r2SCAN+U gives PuCaO₂Br [P2₁/m] a net magnetic moment μ of 0.00 Bohr magnetons per atom.
r2SCAN+U gives CrTlNa₂F₈ [Cmmm] a net magnetic moment μ of 0.00 Bohr magnetons per atom.
r2SCAN meta-GGA gives ZrPuBa₂O₆ [Fm3̄m] a net magnetic moment μ of 0.00 Bohr magnetons per atom.
r2SCAN+U gives MgNi₂O₅ [Cmcm] a net magnetic moment μ of 0.00 Bohr magnetons per atom.
r2SCAN+U predicts that Cu₂AgF₅ [P2₁/m] has a net magnetic moment μ of 0.00 Bohr magnetons per atom.
r2SCAN meta-GGA gives Al₄Cr₂Zr [I4/mmm] a net magnetic moment μ of 0.00 Bohr magnetons per atom.
r2SCAN meta-GGA predicts that In₃Ni₇ [C2/m] has a net magnetic moment μ of 0.00 Bohr magnetons per atom.
r2SCAN meta-GGA predicts that IrMgY₂O₆ [R3] has a net magnetic moment μ of 0.00 Bohr magnetons per atom.
r2SCAN meta-GGA predicts that PtNi [Cmcm] has a net magnetic moment μ of 0.67 Bohr magnetons per atom. In experiments on PtNi (disordered, Fm-3m), the saturation moment per atom is 0.25 μB (disordered, vibrating sample magnetometer).
r2SCAN meta-GGA predicts that CsYbP2O7 [P21/c] has a net magnetic moment μ of 0.09 Bohr magnetons per atom.
r2SCAN meta-GGA gives Al₃Pd₁₂Mo [P4/mmm] a net magnetic moment μ of 0.04 Bohr magnetons per atom.
r2SCAN+U predicts that SnAl₂FeO₆ [P1] has a net magnetic moment μ of 0.00 Bohr magnetons per atom.
r2SCAN+rVV10 gives PaTl₂Br₄Cl₂ [C2/m] a net magnetic moment μ of 0.11 Bohr magnetons per atom.
r2SCAN meta-GGA predicts that Cr₂EuB₆ [Immm] has a net magnetic moment μ of 0.00 Bohr magnetons per atom.
r2SCAN+U+rVV10 predicts that FeCO₇S [P1̄] has a net magnetic moment μ of 0.00 Bohr magnetons per atom.
r2SCAN+rVV10 gives USc₂Tl₂S₆ [C2/m] a net magnetic moment μ of 0.00 Bohr magnetons per atom.